First-principles data

Compound, Space group, System, Theory, Remark, Result
Be3TaN3(20-21) surface, #187, -, r2SCAN, may be polar, γ_surf 2.35 J/m²
SrZn12, #139, elements: metals, r2SCAN, -, minimum site-exchange energy of two unlike atoms 1.37 eV
Sr16Ag2Zr3Ti11O48, #1, -, "r2SCAN, without spin-orbit coupling, averaged at 300 K, over all directions", -, average effective mass of holes 0.86 m0
Sc2Zr3Si3, #193, -, r2SCAN, -, modulus of elasticity in shear 89 GPa; Young's modulus 213 GPa
SrBi3, #221, -, r2SCAN+rVV10, -, enthalpy of formation -0.51 eV atom⁻¹
SrMg2Al2N4, #83, -, r2SCAN, -, bulk modulus 137 GPa
CoNi2Ga3, #164, -, r2SCAN, -, crystal density 8.91 g/cm3; E_hull (compound itself excluded from the hull) 59 meV/atom; E_coh 4.05 eV atom⁻¹; Fermi-level density of states 0.34 per eV per atom
BaTa4O11, #182, -, HSE06, -, computed band gap 5.01 eV
Ba2YF7, C2/c, -, HSE06, -, computed smallest direct gap 9.26 eV; computed Eg (with SOC) 9.21 eV
Ba3Ir, #193, -, r2SCAN+D3, -, enthalpy of formation -0.16 eV atom⁻¹
Mg2HfSe4, #91, -, r2SCAN+rVV10, -, volume per atom 24.5 Å³ per atom
Mg3ZnO4, #217, -, HSE06, -, volume per atom 9.4 Å³ per atom